Computed values

DFT (PBEsol) run on HfTi2Si2(101) (P4/mbm), 6.0 Å thick finished: surface energy = 2.53 J/m2
r2SCAN+D3(BJ) run on TiMo3Se6Te2 (Imm2), substitutional Br on the Se site (BrSe) (next to 3 Mo), site fraction 1/12 finished: substitution energy = 0.28 eV
rVV10 run on SbSeCl (P3m1), freestanding sheet, 3L (remark: doubtful) finished: electron affinity = 4.60 eV
MS-B86bl run on LaY2Al9 (C2/m) finished: density of states within about 0.4 eV of the Fermi level = 0.468 states/eV per atom
DFT-LDA run on Y3Zn2Al3 (Cmcm), neutral Y vacancy (VY) (next to 5 Al, 6 Y and 4 Zn), 48 atoms per supercell, pure elements as reference (remark: doubtful: it includes the strain energy of another functional's geometry) finished: formation energy = 3.02 eV
r2SCAN meta-GGA run on InGa4Al(100) (C2/m), 10.2 Å thick (remark: doubtful) finished: density of states within about 0.2 eV of the Fermi level = 0.363 states/eV per atom
r2SCAN+rVV10 run on ordered PdSe0.5S1.5 (P21), substitutional Bi on the Se site (BiSe), site fraction 1/4 finished: substitution energy = 0.50 eV
r2SCAN meta-GGA run on TaNb10(001) (C2/m), 14.1 Å thick finished: density of states within about 0.2 eV of the Fermi level = 1.090 states/eV per atom
r2SCAN meta-GGA run on potassium tin tribromide (KSnBr3) (Cmcm), neutral interstitial K (K_i), 30 atoms/cell finished: largest shift of a host atom = 0.477 Å
DFT-LDA run on Ca3Ga2Ge2(010) (Immm), 4.4 Å thick (remark: doubtful: it includes the strain energy of another functional's geometry) finished: surface energy = 1.02 J/m2
TASK run on ordered Cd0.6Hg0.4S0.8Se0.2 (I-4m2) finished: calculated smallest direct gap = 1.155 eV
DFT (PBEsol) run on cuprous oxide (Cu2O) (Pn-3m), substitutional Re on the Cu site (ReCu), site fraction 1/16 finished: substitution energy = 3.21 eV
DFT (PBEsol) run on WSTe (F-43m) finished: volume = 21.8 Å³/atom
TPSS run on wolframite indium tantalate, substitutional Ge on the Ta site (GeTa), site fraction 1/4 (remark: doubtful: it includes the strain energy of another functional's geometry) finished: substitution energy = 6.62 eV
HSE06 hybrid DFT run on Ge2Sb2S2Te3 (Cm) finished: calculated band gap = 0.67 eV
r2SCAN meta-GGA run on ZrNi3Ge2Si2 (Pm), neutral Ge vacancy (6-fold site), 32-atom cell, from the pure elements finished: formation energy = 0.15 eV